Calculated properties

With PBE, we obtain for the (1 0 0) IrSbTe surface (Pca21) (6.4 Å film) (remark: doubtful: it includes the strain energy of another functional's geometry) a surface energy of 0.90 J/m2. Calculations on a neutral Sn vacancy (site 1 of 3) in PbSnSe2 (P1) (24-atom cell, from the pure elements) with PBEsol yield a formation energy of 1.29 eV. Calculations on γ-cobalt(II) orthosilicate with PBE yield a formation energy of -1.51 eV/atom. Experiment gives Co2SiO4 (Pnma) a formation enthalpy of -353 kcal/mol (single crystal, 298 K). With LDA, we obtain for a (110) film of BPC2 (about 11 Å thick ({112} on the underlying tetragonal axes), with In for the outermost B) (remark: doubtful: the gap is so narrow that the bands may be crossed or inverted) a calculated smallest direct gap of 0.647 eV. With SCAN, we obtain for a Zn_Al center (next to 8 Al, 2 Nb and 2 Ta) in ordered Ta0.5Nb0.5Al3 (C2/m) (1 in 18) (remark: doubtful: it includes the strain energy of another functional's geometry) a substitution energy of 0.32 eV. Calculations on the (1 1 0) fluorite cadmium(II) fluoride surface (Fm-3m) (5.6 Å film) with PBE yield an ionization energy of 6.83 eV. In the lab, CdF2 (Fm-3m) shows an ionisation energy of 11.7 eV (photoemission threshold, Ar-sputtered and annealed surface, UPS). With PET-OMat-S (machine-learned potential), we obtain for the (1 0 0) SnCu2Mg2Sb surface (Pmn21) (4.3 Å film) a surface energy of 0.78 J/m2. Calculations on the (010) surface of LiPbOI (C2/m) (8.1 Å film) with r2SCAN+rVV10 (remark: doubtful: it includes the strain energy of another functional's geometry) yield a surface energy of 0.34 J/m2. Calculations on Ti2Ta3C5 (C2/m) with optB88-vdW yield a density of states within about 0.4 eV of the Fermi level of 0.301 states/eV per atom. With PBEsol, we obtain for the (11-20) facet of iron platinum (FePt) (R-3m) (5.4 Å film) a surface energy of 2.26 J/m2. Calculations on ordered InSe0.75S0.25 (Pmn21) with HSE06@PBE yield a calculated smallest direct gap of 1.115 eV. Calculations on WTi3 (Fm-3m) with MACE-MPA-0 (machine-learned potential) yield a formation energy of 0.04 eV/atom.